DFT results

Compound	Case	Method	Remark	Quadrupole coupling C_Q of ¹⁷O [MHz]
amorphous InGaZnO4 of low density (5.53 g/cm³)	O atom (bonded to 1 In, 1 Ga and 1 Zn; 3.74 Å from the defect) at interstitial H (charge +1; as a hydroxyl; nearest metals Zn at 2.4 Å, Ga at 2.5 Å, Ga at 2.5 Å, In at 2.6 Å and In at 3.0 Å)	HSE06 on r2SCAN geometries	such values missed their lab check; a learned potential made the glass	6.04